Simulation summary

BAs (F-43m) with Zn replacing 1.56% of the B atoms (5.7×10²⁰ cm⁻³), neutral dopants in a periodic supercell, lattice constants fixed at the undoped r2SCAN values, -43m site symmetry; r²SCAN (remark: not checked against measurements); mean nearest-neighbor distance of Zn: 2.262 Å; displacement of Zn from the lattice site: 0.00 Å; mean nearest-neighbor distance of the replaced atom in the undoped host: 2.072 Å